Computed values

## LuGaO3 in P63/mmc, No. 194, in the unit cell of LuAlO3
r²SCAN results
electron effective mass: 0.35 m₀

## HfSi2O6 in C222, No. 21, -0.8% biaxial strain parallel to (100)
PBE0 results
calculated E_g^dir: 7.579 eV

## Cd2ZnTe3 in P3m1, No. 156
GW (G0W0 from PBE) results
calculated E_g^dir: 1.145 eV

## TiSi2O6 in C2, No. 5, +1.6% [010] uniaxial strain
rigid-ion Morse (force field) results
volume: 14.6 Å³/atom